Simulation summary

Q: What does RPBE//rev-vdW-DF2 give for ligand loss from Mo((CH3)3CN)2* to give Mo((CH3)3CN)* and (CH3)3CN* on Mo(110) (remark: this method puts whole depositions too far uphill; a ligand is bound by another atom than usual; a bond is so stretched that an adsorbate may be little more than its pieces)?
A: The reaction energy (each species adsorbed separately) is -0.63 eV.

Q: What does rev-vdW-DF2 give for the reaction cyclo[CH(O)CH2CH2CHCHCH]* + O* → cyclo[CH(O)CH2CHCHCHCH]* + OH* on Rh(111) (remark: not checked against measurements)?
A: The reaction energy (each species adsorbed separately) is 0.12 eV.

Q: What does optB88-vdW//rev-vdW-DF2 give for the reaction Pt(CH2)(CH3)* → Pt(CH3)* + CH2* on Pt(111) (remark: this method puts whole depositions too far uphill)?
A: The reaction energy (each species adsorbed separately) is 0.41 eV.

Task: estimate the rev-vdW-DF2 result for SiFCH3* → SiCH3* + F* on the Si-terminated (10-11) surface of hexagonal MoSi2 (remark: not checked against measurements).
Answer: reaction energy (each species adsorbed separately) -0.13 eV

Task: estimate the HSE06-D3(BJ)//r2SCAN+rVV10 result for the reaction SiH2Cl* → SiHCl* + H* (decomposition of an adsorbed fragment; the group's H moves to a surface Si atom that is three or more bonds from its site, and its Si atom bonds to a surface Si atom that is two bonds from its site) at the two atoms of one dimer (Si-SiH2Cl and Si-Cl) on otherwise clean Si(001)-2×1, strained by +3.0% in its plane (2.51 nm² cell) (remark: not checked against measurements; a bare dimer is flat rather than buckled in some state; on this stretched face a flat dimer may be lower).
Answer: reaction energy -0.84 eV and reaction energy (to the product, at the best site found) -0.79 eV

Task: estimate the rev-vdW-DF2 result for SiHF2* → SiF2* + H* on the Si-terminated TaSi2(10-12) surface (remark: not checked against measurements).
Answer: reaction energy (each species adsorbed separately) -0.05 eV

Task: estimate the rev-vdW-DF2//r2SCAN+rVV10 result for the reaction O-H* + Ru(cymene)(chd) → O-Ru(chd)(cymene·H)* (Ru(cymene)(chd) = (1,3-cyclohexadiene)(p-cymene)ruthenium) at a full inhibitor layer of (dimethylamino)trimethylsilane (bound by SiMe3(NMe2) + H* → SiC3H9* + C2H7N; 0.7 per nm²) on methylated amorphous SiO2 (a model of SiOCH), with 2.8 Si-CH3 and 1.4 OH per nm² (1.45 nm² cell) (remark: not checked against measurements; one patch of a glass that a learned potential made; the slab may have a lower form).
Answer: reaction energy (from the separated reactants to the adsorbed products) 0.60 eV

Task: estimate the RPBE//rev-vdW-DF2 result for the decomposition of surface-bound Al(CH3CH(CH2)CH3)(C5H5) into adsorbed Al(CH3CH(CH2)CH3) and cyclopentadienyl fragments on the (110) face of IrAl terminated by aluminum and iridium (remark: this method puts whole depositions too far uphill).
Answer: reaction energy (each species adsorbed separately) -0.10 eV